Calculated properties

formula  symmetry  case  theory  remark  formation energy per atom [eV per atom]
Ga<sub>3</sub>Al<sub>3</sub>AsP<sub>5</sub>  Cm  -  PBE+D3(BJ)  doubtful: it includes the strain energy of another functional's geometry  -0.5
HfWSn<sub>2</sub>Si<sub>4</sub>O<sub>16</sub>  P-4m2  -  SCAN  doubtful: it includes the strain energy of another functional's geometry  -2.6
NbWS<sub>2</sub>Te<sub>2</sub>  Cm  -  r²SCAN+rVV10  doubtful: it includes the strain energy of another functional's geometry  -0.7
ordered NiGe<sub>0.25</sub>Si<sub>0.75</sub>  Pmm2  -  LAK  doubtful: it includes the strain energy of another functional's geometry  -0.2
Sn<sub>2</sub>PtSSe<sub>5</sub>  Cm  -  r²SCAN  doubtful: it includes the strain energy of another functional's geometry  -0.4
Ga<sub>2</sub>AlAsSb<sub>2</sub>  Imm2  -  PBE+D3(BJ)  doubtful: it includes the strain energy of another functional's geometry  -0.2
Bi<sub>2</sub>Sb<sub>2</sub>SeTe<sub>5</sub>  Pm  two-dimensional structure, 1 layer thick  rev-vdW-DF2  -  -0.1
NbVCO  R3m  -  PBEsol  -  -1.3
In2AlGa2As5  P1  -  TPSS  doubtful: it includes the strain energy of another functional's geometry  -0.3
TiNbSi<sub>4</sub>  Amm2  -  PBE  -  -0.5
InPdAu<sub>3</sub>Sn<sub>3</sub>  Pm  -  LDA  doubtful: it includes the strain energy of another functional's geometry  -0.2
Ti2TaNbCo12  I4/mmm  -  SevenNet-0 (machine-learned potential)  -  -0.3